Formula	Symmetry	Case	Functional	Remark	Result	observed
w-boron nitride	-	(11-20) facet, slab thickness = 6.4 Å	PBE	-	ionization potential 6.48 eV	-
In2Sc2YN5	C2/m	(100) facet, slab thickness = 4.7 Å	PBEsol	-	surface energy 2.24 J m-2	-
Co3NiPd4	R-3m	-	EAM (force field)	-	V/N 13.2 A^3/atom	-
MoSTe	-	Se incorporated on the S sublattice in a sheet, 1-in-12 replacement	PBE	doubtful	ionization potential 4.45 eV	-
Mo2S2SeTe	P3m1	Br substituting for Se, 1 in 4	LDA	-	computed E_LUMO − E_HOMO 0.000 eV	-
AlRh3	P63/mmc	neutral Rh monovacancy, 24-atom simulation cell	SCAN	-	density of electronic states g(E) within roughly 0.4 eV on either side of the Fermi level 0.904 states/eV per atom	-
CaSr	P4/mmm	(110) facet, slab thickness = 14.4 Å	r²SCAN+D4	-	computed band gap 0.00 eV	-
MoTa2O8	-	sheet	PBE	doubtful	direction-averaged hole mass mh (harmonic mean) 5.833 m_e	-
Cd2MnS3	P3m1	In substituting for Cd (site 2 of 2), 25% In	PBE	not the ground state	unit-cell edge length a 4.126 angstrom; cell parameter along the c axis 10.27 angstrom; ⟨d⟩ from the doped site to its 4 NNs 2.674 angstrom; lattice volume change on a per-atom basis 2.341 %	-
CsCl-type AuY	-	-	PBE	-	density of electronic states g(E) within roughly 0.2 eV on either side of the Fermi level 0.604 states/eV per atom; avg. Fermi velocity vF 6.057 10⁵ m/s	-
NiPdRuSi6	I4mm	(100) facet, slab thickness = 5.9 Å	PBEsol	-	density of electronic states g(E) within roughly 0.2 eV on either side of the Fermi level 0.401 states/eV per atom	-
Al4As3Bi	P-4m2	-	PBE	-	computed band gap 0.55 eV	-
GaInSSe	R3m	sheet, layer count 2	r2SCAN	doubtful	ionization potential 5.81 eV	-
MoNb	Cmmm	(100) facet, slab thickness = 12.8 Å	PW91	-	density of electronic states g(E) within roughly 0.2 eV on either side of the Fermi level 0.956 states/eV per atom	-
InBNP	R3m	-	r2SCAN	-	computed largest Eg near the Fermi energy 0.226 eV; computed E_LUMO − E_HOMO 0.226 eV	-
zinc-blende cadmium(II) sulfide	-	neutral interstitial Cd, cadmium-rich, 32 atoms/cell	MACE-MPA-0+D3(BJ) (machine-learned potential)	-	E_form 1.98 eV	-
NaLiGe2Ta2O10	C2	-	r2SCAN	-	electron band mass 0.69 m_e	-
CuSr2O4	-	(001) film, about 12 Å thick, orientation given in the ordered crystal's axes, with barium in place of the outermost strontium	PBEsol	-	mean nearest-neighbor separation 2.105 angstrom; thickness between the outermost atoms 9.959 angstrom; minimum distance d_min from a substitution site to any atom in the rest of the slab 2.671 angstrom	-
Ge3C	P3m1	neutral Ge on the C site (site 1 of 2), 32-atom simulation cell	PBEsol	-	density of electronic states g(E) within roughly 0.4 eV on either side of the Fermi level 0.147 states/eV per atom	-
face-centered cubic palladium	-	(111) facet, slab thickness = 8.9 Å	PBE	doubtful: it includes the strain energy of another functional's geometry	surface energy 1.41 J m-2	Pd (fcc, Fm-3m): mean surface energy = 2.1 J/m²
AlGaAs2	Cm	neutral Al on the Ga site (site 1 of 2), 32-atom supercell, referenced to the pure elements	r2SCAN	-	E_form -0.37 eV	-
AlAg	-	(11-20) film, ~9 Å thick	LDA	-	computed band gap 0.00 eV	-
Al4CuRh	I422	-	PET-OMAD-S (machine-learned potential)	-	modulus of rigidity (Hill average) 17.28 GPa; Young's modulus (Voigt–Reuss–Hill average) 49.37 GPa; elastic modulus C11 136.8 GPa; elastic modulus C12 134.0 GPa; elastic modulus C13 77.77 GPa; elastic modulus C33 179.0 GPa	-
LiSiNO	Pca21	(100) surface, 10.5 Å film	r2SCAN	-	computed smallest valence-to-conduction band gap at the same k-point 4.234 eV	-